Computed values

[PET-OMat-S (machine-learned potential)] TaMoRu2Co2 (Imm2, orthorhombic): lowest optical-branch frequency at the BZ center (negative for an imaginary mode) = -87.39 cm^-1
[DFT (PBEsol)] alpha-SrSi2, biaxially strained by -4.5% in the (111) plane: lowest optical-branch frequency at the BZ center (negative for an imaginary mode) = 50.91 cm^-1
[PET-OMat-S (machine-learned potential)] PtNi2Fe3 (P3m1, trigonal): lowest optical-branch frequency at the BZ center (negative for an imaginary mode) = 108.1 cm^-1
[PET-OMat-S+D3(BJ) (machine-learned potential)] InGa3Sb4 (P-4m2): lowest optical-branch frequency at the BZ center (negative for an imaginary mode) = 36.94 cm^-1
[MACE-MPA-0 (machine-learned potential)] BaPbZr2O6 (Cm): lowest optical-branch frequency at the BZ center (negative for an imaginary mode) = -35.43 cm^-1
[MACE-MPA-0+D3(BJ) (machine-learned potential)] Gd2O3 (P-3m1, trigonal), in the La2O3 lattice: lowest optical-branch frequency at the BZ center (negative for an imaginary mode) = 34.25 cm^-1
[MACE-MPA-0 (machine-learned potential)] BiSbSe3, atomically thin sheet: lowest optical-branch frequency at the BZ center (negative for an imaginary mode) = 44.27 cm^-1
[r2SCAN meta-GGA] Zn2SeTe (R3m): lowest optical-branch frequency at the BZ center (negative for an imaginary mode) = 48.71 cm^-1